| Compound | Space group | Theory | Result |
|---|---|---|---|
| RbCO2N4 | No. 15 | r2SCAN | modulus of rigidity 7.9 GPa; elastic modulus 21.1 GPa; Poisson's ratio 0.33; theoretical density 2.71 g/cm³; bulk modulus of elasticity 18.5 GPa; universal anisotropy index (5G_V/GR + KV/KR − 6) 1.8 |
| C10H16B2Cl6P2 | No. 36 | r2SCAN+rVV10 | band center ε_3p − E_VBM of occupied Cl states -1.70 eV |